Calculated properties

formula & space group & method & states at the Fermi level [per eV per atom] \\
\hline
Sr$_{2}$PtCu & Amm2 & r²SCAN & 0.41 \\
Ca$_{3}$Pd$_{2}$In$_{3}$Ge & P$\bar{6}$2m & r²SCAN & 0.31 \\
La$_{3}$AlGe & Fmmm & r²SCAN & 0.55 \\
Ag2MnV2Te6 & C2/m & r2SCAN+rVV10 & 0.33 \\
Ti3Ir4Zn & Pmma & r²SCAN & 0.76 \\
Ba$_{3}$Au$_{4}$Zn$_{2}$In$_{2}$ & P$\bar{3}$m1 & r²SCAN & 0.55 \\
MgHf$_{2}$Nb & P4/mmm & r²SCAN & 1.08 \\
Li$_{3}$MnU$_{2}$Se$_{6}$ & C2/m & r²SCAN & 0.20 \\
ScZr$_{2}$NbZn$_{8}$ & R3m & r²SCAN & 0.44 \\
Pt$_{3}$B & P222$_{1}$ & r²SCAN & 0.46 \\
Ca$_{2}$Rh$_{3}$CuSn$_{4}$ & P$\bar{4}$m2 & r²SCAN & 0.54 \\
Nb4Mo2C3As3 & C2/c & r²SCAN & 0.49 \\
Co$_{6}$Sn$_{4}$B & P6$_{3}$/mmc & r²SCAN & 0.37 \\
MgHf3Pt2 & Pmc21 & r²SCAN & 0.59 \\
Mg$_{3}$PdAl$_{3}$Si$_{2}$ & P$\bar{6}$2m & r²SCAN & 0.18 \\
ScPtAl$_{4}$ & Cmcm & r²SCAN & 0.29 \\